Within DFT (LDA), a thin film exposing the (10-10) face of VP (t ≈ 8 Å, outermost P atoms replaced with S) is found to have a D(E) averaged from about 0.2 eV below to about 0.2 eV above E_F of 1.046 states/eV per atom and a maximum local spin moment of 0.000 μB. Within DFT (LDA), a substitutional C impurity at the P site (next to 4 Ga) in ordered Ga0.75Al0.25P [P-4m2, tetragonal] (1-in-16 replacement) (remark: doubtful: it includes the strain energy of another functional's geometry) is found to have a substitution energy of 2.95 eV. An isolated sheet of ordered Hf0.25Zr0.75Se2 [P-3m1, trigonal] (3-layer slab) was studied in PBE0@PBE, where its valence band maximum below the vacuum level equals 6.29 eV. Within DFT-PBEsol, ScInAlN3 [P3m1, trigonal] is found to have a cell length a of 3.122 Å, a cell parameter along the c axis of 7.612 Å, a mass density of 5.913 g/cm3, an average nearest-neighbour interatomic distance of 2.171 Å and a smallest interatomic separation of 2.108 Å. wurtzite GaAs [P63mc] was studied in HSE06@PBE, where its computed VBM–CBM gap equals 1.39 eV. In experiments on GaAs (F-43m), the band gap is 1.4 eV (300 K). An isolated sheet of MnPtSe4 was studied in DFT-PBE, where its valence band maximum below the vacuum level equals 5.34 eV. A neutral Te vacancy (next to 3 Ge and 3 Te) in GeSb2Te4 [R-3m, rhombohedral] (28-atom supercell, elemental reference states) was studied in DFT-r2SCAN, where its formation enthalpy equals 0.56 eV. A neutral Ga vacancy (site 1 of 2) in In2Ga2AlP5 [Cm, monoclinic] (30-site supercell) was studied in DFT-PBEsol, where its average outward movement of the atoms coordinating the defect site equals -0.237 Å and its maximum displacement of a host atom from its unrelaxed position equals 0.696 Å.